compound, space group, case, theory, remark, result
lanthanum palladium gallium silicide (La2Pd4Ga3Si), "C222, #21", "neutral Si-on-Ga antisite (4-fold site), 30-atom supercell", r²SCAN, -, density of states within about 0.4 eV of the Fermi energy 0.539 states/eV per atom
Br1 I4 Na5, "I4/mmm, #139", -, optPBE-vdW, -, average electron effective mass 0.29 m₀
magnesium zinc aluminum oxide (MgZnAl4O8), "Amm2, #38", -, GGA-PBEsol, -, longitudinal acoustic velocity (polycrystalline average) 8.771 km/s; vt (polycrystal) 4.700 km/s; Debye characteristic temperature from elastic data 761.9 K
Pt-Ni-Cu-Al compound Pt2Ni3CuAl6, "Amm2, #38", "Au on the Pt site (next to 8 Al, 1 Cu, 1 Ni and 4 Pt), on 1 of 4 sublattice sites", LDA, -, density of states within about 0.4 eV of the Fermi energy 0.303 states/eV per atom
strontium iron phosphide (SrFe2P2), "I4/mmm, #139", "(101) facet, slab thickness = 3.6 Å", GGA-PBEsol, -, density of states within about 0.2 eV of the Fermi energy 0.845 states/eV per atom; near-EF spin polarization -68.39 %; maximum site-projected spin moment 1.763 μ_B
B1 P1 Si2, "I-42d, #122", "Zn on the B site, on 1 of 10 sublattice sites", HSE06, doubtful: it includes the strain energy of another functional's geometry, substitutional energy 3.07 eV
W-Mo compound W3Mo5, "Im-3m, #229", "Pb on the Mo site (next to 8 Mo), on 1 of 20 sublattice sites", r²SCAN, -, lattice parameter along the a axis 6.340 angstrom; average distance from the dopant site to its 8 nearest neighbors 2.828 angstrom; ΔV/V (per-atom volumes) 1.172 %
strontium gallium silicide (SrGaSi), "I4_1md, #109", "neutral Ga vacancy, 30-atom supercell", GGA-PBEsol, -, density of states within about 0.4 eV of the Fermi energy 0.435 states/eV per atom
calcium cadmium oxide (Ca2CdO3), "P-3m1, #164", "(10-10) facet, slab thickness = 8.8 Å", HSE06, -, ionisation energy 4.02 eV
Co-Mg compound CoMg4, "Pm-3m, #221", -, PET-OMat-S (machine-learned potential), -, Poisson's ratio (Hill) 0.395
Cd4 Hg1 S3 Te2, "Cm, #8", "P on the Te site (site 1 of 2), on 1 of 6 sublattice sites", vdW-DF, doubtful: it includes the strain energy of another functional's geometry, substitutional energy 1.08 eV
tantalum molybdenum carbide (TaMo2C), "P6_3/mmc, #194", "(11-20) facet, slab thickness = 7.5 Å", r²SCAN, -, mean nearest-neighbour distance 2.226 angstrom; vertical distance between the film's topmost and bottommost nuclei 6.326 angstrom; shortest interatomic contact 2.006 angstrom
V-Al compound V2Al3, "P4_132, #213", "(001) facet, slab thickness = 6.6 Å", HSEsol, -, vacuum work function 4.27 eV
zirconium indium nitride (Zr3InN), "Cmcm, #63", "P on the N site, on 1 of 6 sublattice sites", TM, -, density of states within about 0.4 eV of the Fermi energy 0.582 states/eV per atom
In6Ga2TeSe7, -, sheet, HSE06, doubtful, ionisation energy 6.25 eV
CdHg4SeTe4, Imm2, "(010) surface, 9.1 Å film", r²SCAN, -, ionisation energy 5.25 eV
As3 Bi2 La8 P1 Te2, "C2/m, #12", -, HSE06, -, density of states within about 0.4 eV of the Fermi energy 0.278 states/eV per atom; shear modulus (VRH average) 37.67 GPa; VRH-averaged elastic modulus E 94.40 GPa; ΔH_mix relative to La4BiAs2Te (P2/m) and La4BiP2Te (P2/m) 0.525 meV/atom; Poisson's ratio (Hill) 0.253; longitudinal acoustic velocity (polycrystalline average) 4.139 km/s
3R-copper gallium oxide, -, "Mo on the Cu site, doped with 14.3% molybdenum", r²SCAN, -, lattice parameter along the a axis 2.969 angstrom; c lattice constant 17.45 angstrom; average distance from the dopant site to its 2 nearest neighbors 2.068 angstrom; ΔV/V (per-atom volumes) 1.982 %
zirconium zinc antimonide (ZrZn2Sb), "I-4m2, #119", "(100) facet, slab thickness = 4.0 Å", r²SCAN, -, mean nearest-neighbour distance 2.778 angstrom; vertical distance between the film's topmost and bottommost nuclei 2.665 angstrom; shortest interatomic contact 2.732 angstrom
yttrium zinc nickel germanide (YZnNiGe2), "I-4m2, #119", "(100) facet, slab thickness = 4.0 Å", HISS, doubtful, vacuum work function 4.16 eV
Cd1 Ga4 S1 Sb4, "R3m, #160", "(11-20) facet, slab thickness = 6.4 Å", HSE06, -, calculated lowest direct bandgap 1.066 eV
ZrV3Mo2N6, P3m1, -, MACE-MPA-0 (machine-learned potential), -, shear modulus (VRH average) 139.0 GPa; VRH-averaged elastic modulus E 365.7 GPa; C11 482.9 GPa; C12 210.8 GPa; C13 252.2 GPa; C33 599.1 GPa
La-Y-Sc-Ga compound LaYScGa2, "F222, #22", -, GGA-PBEsol, -, atomic volume 24.9 Å³ per atom
Hg3 S5 Se3 Zn5, "P3m1, #156", "Br on the Se site (next to 4 Hg), on 1 of 9 sublattice sites", PET-OMat-S (machine-learned potential), -, substitutional energy -0.31 eV
chalcopyrite zinc germanium phosphide, "I-42d, #122", "Cu on the Ge site, on 1 of 8 sublattice sites", HSE06, "doubtful: a missing or small moment may come from starting with too little spin, or none", calculated energy gap between occupied and unoccupied states 0.000 eV
In1 Sb2 Se1, "P-1, #2", "(010) facet, slab thickness = 7.0 Å", LDA, -, calculated lowest direct bandgap 0.941 eV
As1 Ca2 Cu2 Sb1, "P-6m2, #187", "(11-20) facet, slab thickness = 6.4 Å", HSEsol, doubtful: this k-mesh is coarse for a metal, ionisation energy 4.56 eV
tantalum tungsten nitride (Ta3W2N5), "P-6m2, #187", "neutral N vacancy (site 2 of 3), pure-element reservoirs, 40-atom supercell", PET-OMAD-S (machine-learned potential), -, energy of formation 2.33 eV
zirconium sulfide (Zr5S2), "C2/c, #15", "(001) facet, slab thickness = 9.6 Å", HSE06, -, calculated Eg 0.00 eV
C1 N6 Nb4 Ta3, "I4mm, #107", "Sb on the Nb site (site 3 of 4), doped with 12.5% antimony", r²SCAN, -, density of states within about 0.4 eV of the Fermi energy 0.404 states/eV per atom
KPF6, R-3, "(11-20) surface, 14.6 Å film", PBEsol+D3, -, E_vac − E_CBM 1.65 eV
As1 S1 Si1, "P-1, #2", "2D sheet, 1L", HSE03, -, calculated lowest direct bandgap 2.869 eV